Computed values

Rh(c-CCH2CH2CHCHCH2CH2CH)* → Rh* + c-CCH2CH2CHCHCH2CH2CH* on Rh(211)
functional: harmonic transition-state theory on optB88-vdW//rev-vdW-DF2
remark: the same calculation in rev-vdW-DF2 missed its lab check on barriers; DFT didn't follow the whole path; the saddle is mainly another motion than the bond's breaking
log10 k_f(200 °C) in s⁻¹: -2.7
log10 k_f(300 °C) in s⁻¹: 0.0
log10 k_f(400 °C) in s⁻¹: 1.9
base-10 logarithm of the per-site reverse rate constant in s⁻¹ at 300 °C and unit coverages: 1.9

isolated neutral W–Hg atom pair, lowest electronic state found, head-on collision, vs. center-of-mass energy
functional: scalar-relativistic Hartree-Fock
remark: not checked against measurements; lacks spin-orbit coupling, which matters here
distance of closest approach r_0 at E = 1 eV: 2.485 Å
distance of closest approach r_0 at E = 3 eV: 2.216 Å
distance of closest approach r_0 at E = 10 eV: 1.900 Å
distance of closest approach r_0 at E = 30 eV: 1.596 Å
distance of closest approach r_0 at E = 100 eV: 1.276 Å

the gas-phase dissociative ionization e⁻ + iPrNH2 → NHiPr + H⁺ + 2 e⁻, parent molecule: isopropylamine
functional: ωB97M-V//ωB97X-D3(BJ)
thermochemical onset at 0 K: 17.68 eV

a free-standing (011) film of 8 cation layers cut from polar orthorhombic (Pca21) ZrO2, polar axis c, with 3 NH3 taken up on each face per 38 Å² cell
functional: r²SCAN on r²SCAN+rVV10 geometries
remark: not checked against measurements; includes the effect of the field from its faces' net charge; it may have no barrier to the lower form; rough, as the bare film leaves this phase; only metastable
ΔE_ads per NH3 vs. the bare slab (exothermic if negative): -0.623 eV

bare NiSi (010) substrate (Pnma axes, b < a, c), Cl atom (bonded to Si, and to Ni of the surface; one of 2 alike) of intact adsorbed SiHCl3, adsorbate coverage of 0.89 per nm²
functional: RPBE ΔSCF on r²SCAN+rVV10 geometries
remark: not checked against measurements; the thin slab distorts; the surface is metastable, as it has a lower form; at best metastable, as a reacted form is lower
ΔBE(Cl 2p3/2) vs. Cl bonded to Si in SiHCl3(g) (adsorbate-free surface work function Φ added): -3.42 eV

P42/nmc tetragonal ZrO2 containing 3.12% tin on the metal sites, zero external stress, random alloy modelled by one Zr31SnO64 SQS
functional: HSE06
remark: not checked against measurements
smallest of the three pseudocubic lattice parameters: 5.075 Å
b_pc (a_pc ≤ b_pc ≤ c_pc): 5.075 Å
max(a_pc, b_pc, c_pc): 5.210 Å

hydroxylated monoclinic HfO2(-111), with 2.3 terminal OH and 2.3 bridging OH per nm², F atom (bonded to 3 Hf of the surface) of reacted NF3 (split into FN (on O) and 2 × F (on Hf)), coverage 0.76 per nm²
functional: HSE06 ΔSCF on r²SCAN+rVV10 geometries
remark: its lab check passed, but had no case like this; other products may be lower
F 1s binding energy (referenced to the vacuum level of the adsorbate-free surface, calibrated to one measured line): 690.60 eV

periodic (111) heterostructure of alternating SrTiO3 and CaTiO3 perovskite layers, alternating layers 1 and 3 cation planes thick, mechanically free
functional: PBEsol
remark: not checked against measurements
total energy relative to the perovskite end members (0.25 SrTiO3 + 0.75 CaTiO3): 45.0 meV per formula unit

nickel monoaluminide (Pm-3m), brittle cleavage parallel to the (110) crystallographic plane, cleaved between atomic layers 2.02 Å apart, each surface terminated by both Ni and Al
functional: RPBE on rescaled r²SCAN geometries
remark: not checked against measurements
Griffith work of fracture after relaxation in a 1×1 in-plane cell (both fracture surfaces together): 2.88 J/m²
rigid decohesion energy (sum over both surfaces, no relaxation): 2.99 J/m²
rigid-block cohesive strength estimated at the separation of maximum traction in r2SCAN: 22.7 GPa

polar o-ZrO2 with 6.25% of the cations replaced by La and 1.56% of the O sites left vacant as compensation, (001)-oriented film at -2% biaxial strain, single Zr30La2O63 special quasirandom structure
functional: r2SCAN
remark: not checked against measurements
theoretical band gap E_g (counting any defect levels): 4.0 eV

one Ne atom on free-standing pristine monolayer 1T-PtSe2
functional: HSE06-D3(BJ) on r²SCAN+rVV10 geometries
remark: r2SCAN+rVV10 missed its lab check on the few such cases measured; bonds of the sheet break open; may not be converged; partly strain, at r2SCAN+rVV10's lattice constant
permeation transition-state energy relative to the gas phase: 6.10 eV
activation barrier E_a for the physisorbed species to penetrate the sheet: 6.14 eV

cobalt monosilicide (P213), off-center H_Si
functional: r2SCAN
remark: it's magnetic in only some functionals
ΔV_rel, 216-site supercell: -0.8 Å^3
nearest defect atom–Co distance: 1.70 Å
off-centre displacement of the H defect atom from its site: 1.05 Å
net atomic charge of the H defect atom from Bader analysis: -0.21 e

corundum (aluminium oxide), substitutional C on the Al site neighboring substitutional Mg on the Al site (C(Al)–Mg(Al)), charge 0, C1 symmetry, local vibrational mode: the highest of 3, mainly a stretch of O-C
functional: PBEsol at r²SCAN's lattice
remark: its lab check passed, but had no case like this
vibrational frequency in the harmonic approximation: 1464 cm^-1

hafnium(III) chloride (P63/mcm)
functional: RPBE//rev-vdW-DF2
remark: not checked against measurements; has imaginary modes; open d shells are described poorly without a U
Gibbs free energy of formation at 200 °C from solid Hf and Cl2 gas at 1 bar (harmonic approximation): -1.310 eV atom⁻¹
Gibbs free energy of formation at 300 °C from solid Hf and Cl2 gas at 1 bar (harmonic approximation): -1.253 eV atom⁻¹
Gibbs free energy of formation at 400 °C from solid Hf and Cl2 gas at 1 bar (harmonic approximation): -1.197 eV atom⁻¹

4-layer stack of InSe in AbbA BccB AbbA BccB stacking, atomic planes listed from the bottom, A/B/C for anions and a/b/c for cations
functional: LDA
remark: not checked against measurements
avg. ESP at layer 2 atoms minus avg. ESP at layer 1 atoms (bottom-up numbering): 3.6 mV
avg. ESP at layer 3 atoms minus avg. ESP at layer 2 atoms (bottom-up numbering): 19.7 mV
avg. ESP at layer 4 atoms minus avg. ESP at layer 3 atoms (bottom-up numbering): -37.2 mV

Cl-terminated Si0.5Ge0.5(100)-(2×1) with one Cl per dimer atom, etch step (*Ge)SiCl3 + *Ge-Cl → *Ge-*Ge + SiCl4(g), where the two that stay were already bonded before the step (SiCl4 leaving, with a neighbour's Cl; once the site has reacted with 2 HCl), surface Si with pre-reaction bonds to Cl of 2.03, 2.03 and 2.04 Å and to Ge of 2.43 Å, of which the 2.43 Å one breaks, lateral cell area 1.22 nm²
functional: r²SCAN+rVV10
remark: includes the strain of a crowded layer; one random arrangement of the alloy
Si-Cl distance at the transition state (a bond that the reaction forms): 2.33 Å
scissile Ge–Cl bond length in the transition structure: 2.34 Å
scissile Si–Ge bond length in the transition structure: 3.33 Å

α-quartz SiO2(10-10) with 7.6 vicinal silanols per nm², etch step (*O)3Si(OH) + HF(g) + NH3(g) → (*O)2SiF(OH) + *OH + NH3(g) (HF breaking the Si-O back bond, with NH3 as the proton's relay), 1.31 nm² cell
functional: transition-state theory on HSE06-D3(BJ)//r²SCAN+rVV10
remark: r2SCAN+rVV10 missed its lab check on barriers; the products lie above the transition state
log₁₀[k(25 °C)/s⁻¹] for reaction from the adsorbed complex: -14.6
log₁₀[k(250 °C)/s⁻¹] for reaction from the adsorbed complex: -3.2
log₁₀[k(600 °C)/s⁻¹] for reaction from the adsorbed complex: 2.9

TiN(100) (clean surface), reaction AlMe2(OiPr) → AlMe(OiPr)* + Me* (AlMe2(OiPr) = isopropoxodimethylaluminium), supercell area of 1.16 nm²
functional: r²SCAN+rVV10
remark: not checked against measurements
energy of the adsorbed products relative to the separated reactants: -1.51 eV

asymmetric 50.1° grain boundary (2 -3 0)/(-2 8 -7) (Σ39) in CsCl-type RhAl
functional: PBEsol
remark: not checked against measurements
E_GB: 1.7 J/m²

gaseous SnCl3(acac), name: (acetylacetonato)trichlorotin
functional: ωB97M-V without VV10//ωB97X-D3(BJ)
remark: not checked against measurements
orientationally averaged static electronic polarizability: 22.0 Å^3

the gas-phase dissociation CH2I⁻ → CH2 + I⁻
functional: ωB97M-V//ωB97X-D3(BJ)
remark: not checked against measurements
energy of dissociation at 0 K: 0.93 eV

reaction Al(CH3)2Cl(g) + SiH4(g) → Al(SiH3)(CH3)2(g) + HCl(g)
functional: transition-state theory with Eckart tunneling on ωB97M-V//ωB97X-D3(BJ)
remark: not checked against measurements
log₁₀ reaction probability per collision (100 °C, high-pressure limit): -28.4
log₁₀ reaction probability per collision (200 °C, high-pressure limit): -23.1
log₁₀ reaction probability per collision (300 °C, high-pressure limit): -19.7
log₁₀ reaction probability per collision (400 °C, high-pressure limit): -17.2

In-Ga-Zn oxide (amorphous, 2:1:3 metal atomic ratio), O atom (bonded to 2 In and 2 Zn; to 1 In and 2 Zn without the defect; 3.39 Å from the defect) at interstitial H (charge +1; as a hydroxyl; nearest metals Zn at 2.3 Å, Zn at 2.3 Å, Zn at 2.7 Å, Zn at 2.7 Å and Ga at 2.8 Å)
functional: LAK on r²SCAN geometries
remark: such values missed their lab check; a learned potential made the glass
¹⁷O QCC (C_Q): -2.00 MHz

elemental ruthenium (P63/mmc), freestanding 0.43-nm-thick (0001)-oriented thin film, 2-atomic-layer film with current flowing along [1-100] at 300 K
functional: PBEsol + non-self-consistent spin-orbit coupling on rescaled r²SCAN geometries
remark: not checked against measurements
Sharvin conductance per unit width: 8.46 G₀/nm
conductance per unit cross-section in the ballistic limit: 1.55 ×10¹⁵ S/m²
ballistic G/A as a fraction of the bulk value: 1.10
fraction of bulk conductivity at the same constant scattering time: 0.794

aqueous-phase silicon–nitrogen bond cleavage by HF in hydrogen-rich nitride or polysilazane modeled as the SiH(NH2)2–NHSiH3 cluster, 1 M etchant, 3 more waters treated explicitly, associative channel
functional: DLPNO-CCSD(T)/CBS//B3LYP-D4 plus ωB97M-V/SMD solvation
remark: this method missed its lab check
ΔG of adduct intermediate IM4 with respect to the separate reactants at 25 °C: -21.2 kJ mol⁻¹
Gibbs energy of the fifth transition state relative to the separated reactants (Si-N breaks and H transfer, 25 °C): -5.1 kJ/mol
ΔG of the product complex vs. separated reactants (25 °C): -91.7 kJ mol⁻¹

NH2O⁻-induced splitting of the Si–N bond of the water-solvated silicon nitride cluster Si(OH)3-NHSiH3, 1 M etchant, 3 more waters treated explicitly, associative channel
functional: r²SCAN-D4/SMD//B3LYP-D4
remark: this method missed its lab check; ωB97M-V's Si-N barriers are far below those from measured etch rates
maximum Gibbs energy rise from the reactants or any minimum to a later transition state at 25 °C: 50.2 kJ mol⁻¹
log10(k_Eyring/s⁻¹) per bond at 25 °C with 1 mol/L etchant: 4.0

Nb5N6 (P63/mcm), structure optimized with r2SCAN
functional: HSE06
ρ₀λ product along a (constant mean free path approximation): 21.5 ×10⁻¹⁶ Ω m²
ρ₀λ product along c (constant mean free path approximation): 14.6 ×10⁻¹⁶ Ω m²
ρλ product (constant mean free path, from the direction-averaged conductivity): 18.6 ×10⁻¹⁶ Ω m²

a 2-atom Nb cluster on monolayer WSe2, lowest heaped or upright form
functional: r²SCAN+rVV10
d_min(Nb-Nb) in the cluster: 2.03 Å
d_min to surface Se: 2.71 Å
Σq_Bader over the cluster atoms: 0.47 e
m_s of the cluster (Hirshfeld, net): 2.0 μ_B
binding energy of the cluster to the surface, relative to the free cluster in the same frozen geometry (positive if bound): 1.34 eV

the aqueous equilibrium [Cu(H2O)6]²⁺ + C3H3NS ⇌ [Cu(C3H3NS)(H2O)5]²⁺ + H2O, ligand, in any protonation state: thiazole
functional: ωB97M-V/SMD//B3LYP-D4 with 12 explicit outer waters
remark: this method missed its lab check; the method's mean absolute error on like measurements is 1.8 log units
log10 of the complex formation constant at 25 °C: 4.0
Δ_rG⦵(25 °C): -22.6 kJ mol⁻¹

wz-GaN:Mg,Zr with 4.17% Mg and 4.17% Zr as percentages of all cation sites, zero external stress, random alloy modelled by one Ga44Mg2Zr2N48 SQS
functional: LDA
remark: the same calculation in r2SCAN+rVV10 missed its lab check
ordinary component of the high-frequency dielectric tensor, E ⊥ c: 5.77
ε∞ (E ∥ c): 5.96

copper (Fm-3m), tin as a solute on the (100) face, (9 -1 1) vicinal slab, no reconstruction, steps ∥ [011], terraces 11.4 Å across, 1 Sn/7.6 Å of step, Sn-for-Cu substitution in the surface layer at mid-terrace
functional: PBEsol
height relative to the unrelaxed terrace: 0.52 Å
d_min(Sn-Cu): 2.62 Å

the gas-phase reaction SiCl3(CH2CH2CH3) + Si(CH3)(OSiH3)3 → SiCl2(CH3)(CH2CH2CH3) + SiCl(OSiH3)3, second reactant: a molecular model of a methyl; surface modeled: a low-k organosilicate
functional: PW6B95-D3(BJ)//ωB97X-D3(BJ)
remark: not checked against measurements
activation enthalpy at 298 K relative to the separated reactants on the singlet surface: 250.8 kJ mol⁻¹